{"compound": "rhombohedral Ga5As2Sb3", "space_group": "R3m", "system": "(11-20)-oriented surface, 8.4 Å thick film", "method": "GGA-PBE", "E_vac − E_VBM [eV]": 4.65}
{"compound": "rhombohedral magnesium zinc sulfide MgZn4S5", "space_group": "R3m", "system": "(11-20)-oriented surface, 3.9 Å thick film", "method": "LDA", "E_vac − E_VBM [eV]": 6.26}
{"compound": "trigonal In2NP", "space_group": "P3m1", "system": "(11-20)-oriented surface, 3.8 Å thick film", "method": "GGA-PBEsol", "E_vac − E_VBM [eV]": 5.40}
{"compound": "ZnO", "space_group": "P42/mnm", "system": "(100) surface, 11.0 Å film", "method": "r²SCAN", "E_vac − E_VBM [eV]": 5.74, "observed": "ZnO (P63mc): ionisation energy = 7.7 eV (hole-blocking layer, quoted as HOMO level)"}
{"compound": "α-Li2O", "system": "(311)-oriented surface, 12.6 Å thick film", "method": "GGA-PBE", "E_vac − E_VBM [eV]": 4.23}
{"compound": "monoclinic ThTe2I2", "space_group": "C2/m", "system": "2D sheet, 3L", "method": "HSE", "E_vac − E_VBM [eV]": 5.88}
{"compound": "CaMgF4", "space_group": "Cmmm", "system": "(010) surface, 14.3 Å film", "method": "HSE06@PBE", "E_vac − E_VBM [eV]": 10.11}
{"compound": "tetragonal Al5P4As", "space_group": "I-4", "system": "(100)-oriented surface, 8.7 Å thick film", "method": "HSE06@PBE", "E_vac − E_VBM [eV]": 5.65}
{"compound": "rhombohedral Ca2PI", "space_group": "R-3m", "system": "(11-20)-oriented surface, 4.3 Å thick film", "method": "LDA", "E_vac − E_VBM [eV]": 4.18}
{"compound": "trigonal rubidium palladium carbide Rb2PdC2", "space_group": "P-3m1", "system": "(11-20)-oriented surface, 8.2 Å thick film", "method": "GGA-PBE", "E_vac − E_VBM [eV]": 2.65}
{"compound": "trigonal yttrium scandium aluminum nitride YScAlN3", "space_group": "P3m1", "system": "(11-20)-oriented surface, 6.4 Å thick film", "method": "GGA-PBE", "E_vac − E_VBM [eV]": 3.10}
{"compound": "monoclinic NaOH", "space_group": "P21/m", "system": "(010) surface, 15.2 Å film", "method": "PBE+D3", "E_vac − E_VBM [eV]": 3.82}
{"compound": "rhombohedral GeSb2Se4", "space_group": "R3m", "system": "2D sheet, 1L", "method": "revPBE", "remark": "doubtful", "E_vac − E_VBM [eV]": 4.88}
{"compound": "Pd3P2S8", "space_group": "P-3m1", "system": "sheet, 2 layers", "method": "PBE+D3(BJ)", "E_vac − E_VBM [eV]": 6.25}
{"compound": "monoclinic SnGe2N4", "space_group": "P2_1/m", "system": "(010)-oriented surface, 8.0 Å thick film", "method": "HSE06@PBE", "E_vac − E_VBM [eV]": 6.58}
{"compound": "tetragonal scandium indium telluride ScIn3Te4", "space_group": "I-42m", "system": "(100)-oriented surface, 8.3 Å thick film", "method": "GGA-PBE", "E_vac − E_VBM [eV]": 5.01}